Relaxed structures from a DFT study of the gas-phase abstraction WBr5 + GeH3 → WBr4 + GeH3Br

They can include metastable forms and fragments. Learned potentials proposed many of the starting structures.

The products' complex (5 Br, 1 Ge, 3 H and 1 W atoms, triplet), relaxed in ωB97X-D3(BJ):
10
pbc="F F F"
W -0.655 1.114 1.176
Br -0.66 3.393 1.976
Br 1.744 0.919 1.084
Br -0.68 -1.486 0.362
Br -1.89 0.206 3.023
Br -1.797 1.573 -0.884
Ge 0.806 -1.423 -1.451
H 0.231 -2.467 -2.408
H 2.162 -1.828 -0.886
H 0.74 -0.003 -1.992
